Simulation summary

Calculations on NiSbAs (Pmn2_1) with MACE-MPA-0 (machine-learned potential) (remark: without LO-TO splitting) yield a top optical phonon of 251 cm⁻¹.
Calculations on Fe3Ga2 intermetallic (R-3m) with PET-OMat-S (machine-learned potential) (remark: without LO-TO splitting) yield a top optical phonon of 252 cm⁻¹.
Calculations on PtPd2Ag6 intermetallic (C2/m) with EAM (force field) (remark: without LO-TO splitting) yield a top optical phonon of 189 cm⁻¹.
With PET-OMat-S (machine-learned potential), we obtain for Ni7In3 (C2/m) (remark: without LO-TO splitting) a top optical phonon of 248 cm⁻¹.
Calculations on the zirconium titanium niobium nitride ZrTiNb2N4 (P3m1) with PET-OMat-S (machine-learned potential) (remark: without LO-TO splitting) yield a top optical phonon of 656 cm⁻¹.
Calculations on InAl4AsSb4 (R3m) with SevenNet-l3i5 (machine-learned potential) (remark: without LO-TO splitting) yield a top optical phonon of 311 cm⁻¹.
With PET-OMat-S (machine-learned potential), we obtain for LaPtPdGa2 intermetallic (P4/nmm) (remark: without LO-TO splitting) a top optical phonon of 211 cm⁻¹.
With PBEsol, we obtain for Ba6PdAg5 intermetallic (Cmmm) (remark: without LO-TO splitting) a top optical phonon of 99 cm⁻¹.
Calculations on Zr2MoRh (Fm-3m) with PBEsol (remark: without LO-TO splitting) yield a top optical phonon of 210 cm⁻¹.
Calculations on SrRh2Ga2 intermetallic (P4/nmm) with MACE-MPA-0 (machine-learned potential) (remark: without LO-TO splitting) yield a top optical phonon of 199 cm⁻¹.
Calculations on PdZn5 intermetallic (Amm2) with MACE-MPA-0 (machine-learned potential) (remark: without LO-TO splitting) yield a top optical phonon of 178 cm⁻¹.
With PBEsol, we obtain for Ir2InO6 (P-31m) (remark: doubtful; without LO-TO splitting) a top optical phonon of 623 cm⁻¹.
With SevenNet-l3i5 (machine-learned potential), we obtain for La3Cu (P4/mmm) (remark: doubtful: it relaxed to a cell whose proportions differ from the given one's by over 8%; without LO-TO splitting) a top optical phonon of 89 cm⁻¹.
With optPBE-vdW, we obtain for SiSbTe3 (R-3) (remark: without LO-TO splitting) a top optical phonon of 472 cm⁻¹.
Calculations on V2CoNi2Si4 (P3m1) with PBEsol (remark: without LO-TO splitting) yield a top optical phonon of 365 cm⁻¹.
Calculations on RbLiSnF6 (P312) with PBEsol (remark: without LO-TO splitting) yield a top optical phonon of 544 cm⁻¹.
With MACE-MPA-0 (machine-learned potential), we obtain for Co3Ni2 (R-3m) (remark: without LO-TO splitting) a top optical phonon of 252 cm⁻¹.
Calculations on WPd4Au (Pmmm) with PBEsol (remark: without LO-TO splitting) yield a top optical phonon of 234 cm⁻¹.
Calculations on Ca6Zn5Ga intermetallic (Cmmm) with PBEsol (remark: without LO-TO splitting) yield a top optical phonon of 192 cm⁻¹.
With PET-OMat-S (machine-learned potential), we obtain for the titanium indium nitride Ti6In2N (Fm-3m) (remark: without LO-TO splitting) a top optical phonon of 490 cm⁻¹.
Calculations on the rubidium magnesium rhodium chloride RbMgRhCl6 (P312) with SevenNet-0 (machine-learned potential) (remark: without LO-TO splitting) yield a top optical phonon of 284 cm⁻¹.
With SevenNet-0 (machine-learned potential), we obtain for the molybdenum cobalt nickel silicide MoCoNi2Si5 (Imm2) (remark: without LO-TO splitting) a top optical phonon of 395 cm⁻¹.
Calculations on the lanthanum iron silicide LaFeSi3 (I4mm) with PBEsol (remark: without LO-TO splitting) yield a top optical phonon of 396 cm⁻¹.
Calculations on Ir3Cu4Al3 intermetallic (P2/m) with PET-OMat-S (machine-learned potential) (remark: without LO-TO splitting) yield a top optical phonon of 377 cm⁻¹.